First-principles data

| formula | symmetry | functional | unit-cell edge length a [Å] | b-axis length [Å] | lattice parameter c [Å] | volumetric mass density [g cm⁻³] | mean NN distance [Å] | angle β between the conventional lattice vectors a and c [°] |
|---|---|---|---|---|---|---|---|---|
| monoclinic ordered W$_{0.6}$Mo$_{0.4}$ | C2/m | GGA-PBE | 13.11 | 4.489 | 2.752 | 15.40 | 2.749 | 98.03 |